Calculated properties

PBE+D3(BJ) predicts that InSbI₆ (R3, #146) has a directionally averaged hole effective mass (harmonic mean) of 1.173 m₀.